Crystal	Space group	System	Functional	Remark	log10 diffusivity (m²/s, T = 100 °C)	log10 diffusivity (m²/s, T = 400 °C)	log10 diffusivity (m²/s, T = 800 °C)	Arrhenius activation energy Ea of diffusion at 400 °C [eV]	log₁₀[D₀/(m² s⁻¹)] at 400 °C
Ru	No. 194	diffusion of interstitial nitrogen, in the fastest direction, along [001]	RPBE + harmonic transition-state theory on rescaled r2SCAN geometries and vibrations	the same calculation in r2SCAN missed its lab check on diffusivities	-18.8	-13.3	-10.8	0.91	-6.5
Ta	No. 229	diffusion of interstitial oxygen	RPBE + harmonic transition-state theory on rescaled r2SCAN geometries and vibrations	the same calculation in r2SCAN missed its lab check on diffusivities	-18.6	-13.4	-10.9	0.87	-6.8